Simulation summary

[rev-vdW-DF2] SnSi5C3Ge3 [Pm, monoclinic] (remark: doubtful: it includes the strain energy of another functional's geometry): ΔH_f = 0.28 eV per atom
[r2SCAN] zircon-type LuVO4 [I41/amd], neutral Lu vacancy, 36-atom cell: computed maximum bandgap in the neighbourhood of the Fermi energy = 2.882 eV, computed highest occupied to lowest unoccupied eigenvalue gap = 0.000 eV [experiment: undoped LuVO4 (I41/amd): band gap = 3.8 eV (single crystal)]
[PBEsol] WGeSi [I4mm, tetragonal], Zn_Ge center, on 1 of 9 sublattice sites: D(E) averaged from about 0.4 eV below to about 0.4 eV above E_F = 0.244 states/eV per atom
[PBE] BaNbMnAs2(100) surface [I-4m2, tetragonal], film thickness 8.0 Å: electron work function = 3.68 eV
[r2SCAN] NiZnS4(010) surface [P2_1/c, monoclinic], film thickness 5.7 Å: E_surf = 0.31 J/m2
[PBEsol] InLiO [P4/mmm, tetragonal], Mg_Li center, ε_biaxial = -1.5%, strain plane (001) in the ordered-cell basis, Mg doping level 25%: cell parameter a = 2.938 Å, unit cell dimension c = 4.669 Å, average distance from the dopant site to its 4 nearest neighbors = 2.041 Å, ΔV/V (per-atom volumes) = 4.643 %
[rev-vdW-DF2] TaSnS2Se2 [Pm, monoclinic], atomically thin sheet, N = 2 layers (remark: doubtful): electron work function = 5.50 eV
[PBEsol] SrCaPBr, (110) thin film, roughly 9 angstroms thick, using the ordered phase's crystallographic axes: cell parameter a = 5.847 Å, b-axis lattice constant = 6.123 Å, average nearest-neighbor distance ⟨d_NN⟩ = 2.924 Å, thickness excluding van der Waals radii = 6.258 Å